Compound; Space group; Case; Method; Remark; Result; experiment
monoclinic ZnY6Te3S2; #12; P-on-S substitution, on 1 of 6 sublattice sites; r²SCAN+SOC; -; density of states within about 0.4 eV of the Fermi level 0.381 states/eV per atom; -
cubic GaPdY2; #225; -; PBEsol; -; "elastic constant C44 37.17 GPa; Poisson's ratio (Hill average) 0.364; longitudinal speed of sound in a polycrystal 4.202 km/s; transverse speed of sound in a polycrystal 1.941 km/s; elastic Debye temperature 233.9 K"; -
monoclinic Sn3Ge3SeS3Te2; #8; -; AM05; doubtful: it includes the strain energy of another functional's geometry; energy of mixing from Sn3Ge3Se4Te2 and Sn3Ge3S4Te2 in the Cm structure 1.797 meV/atom; -
scheelite-type lutetium vanadate; #88; Ge-on-O substitution, on 1 of 16 sublattice sites; B1WC; -; "calculated gap between filled and empty levels 1.608 eV; net spin moment of the cell 2 μB"; -
rhombohedral HfSc4N4(10-11); #166; 8.2 Å thin film; HSE06; -; work function 3.47 eV; -
trigonal GeSeTe; #156; 2D slab, 1L nanosheet; rev-vdW-DF2; -; formation energy 0.07 eV/atom; -
Au; R-3m; neutral Au vacancy, 27-atom cell, from the pure elements; SevenNet-l3i5 (machine-learned potential); doubtful: it includes the strain energy of another functional's geometry; formation energy 0.11 eV; "Au (Fm-3m): vacancy formation energy = 0.98 eV (single vacancy; centre of several quenching determinations)"
tetragonal Ga4Zn3Ba; #123; neutral vacancy on the Ga sublattice, cell size N_atoms = 32; r²SCAN+SOC; -; density of states within about 0.4 eV of the Fermi level 0.400 states/eV per atom; -
rhombohedral AlBiO3; #161; Cu-on-Bi substitution, on 1 of 8 sublattice sites; TM; -; "calculated widest gap near the Fermi level 2.394 eV; calculated gap between filled and empty levels 0.360 eV"; -
monoclinic Sn3CdO4; #11; neutral Cd on the Sn site (site 2 of 3), 32 atoms per supercell, pure elements as reference; r²SCAN+rVV10; -; formation energy 1.68 eV; -
α-dimagnesium tricarbide; -; Ag-on-Mg substitution, on 1 of 16 sublattice sites; PBEsol; doubtful: the moment doesn't fit the electron count, so bands are partly filled on this k-mesh; "net spin moment of the cell 0.770 μB; largest spin moment on one atom 0.048 μB"; -
hexagonal ZnLaAsN(11-20); #186; 6.0 Å thin film; HSE06; -; work function 4.23 eV; -